formula; space group; system; theory; remark; overall reaction energy, normalized per atom removed [eV]
SnO2(110) (rutile, fluorinated, F coverage 9.3 nm⁻²); -; reaction Sn* + 4 F* + 2 HI(g) → Sn vacancy + SnF2I2(g) + 2 HF(g) at a top Sn atom (originally bonded to 5 O and 1 F), 1.29 nm² cell; ωB97M-V//r2SCAN+rVV10; "r2SCAN+rVV10 missed its lab check on which materials etch; sensitive to the slab's thickness"; 4.58
bulk ZrF4; C2/c; etch reaction ZrF4(s) + 4 Htfac(g) → Zr(tfac)4(g) + 4 HF(g) (tfac = trifluoroacetylacetonate); rev-vdW-DF2//r2SCAN+rVV10; only r2SCAN+rVV10 has a lab check's verdict; 2.02